{"compound": "RaMgPH", "space_group": "P3m1, No. 156", "method": "r2SCAN", "electrons per atom (filled shells, P 3p)": 5.0, "band centre from the valence band top (filled shells, P 3p) [eV]": -0.86, "electrons per atom (filled shells, H 1s)": 1.7, "band centre from the valence band top (filled shells, H 1s) [eV]": -2.69}
{"compound": "Hf2ZrZnN", "space_group": "Cmcm, No. 63", "method": "r2SCAN", "electrons per atom (filled shells, Hf 5d)": 3.0, "band centre from the Fermi level (filled shells, Hf 5d) [eV]": -2.18, "electrons per atom (filled shells, Zr 4d)": 3.0, "band centre from the Fermi level (filled shells, Zr 4d) [eV]": -2.07, "electrons per atom (filled shells, Zn 3d)": 9.9, "band centre from the Fermi level (filled shells, Zn 3d) [eV]": -7.28}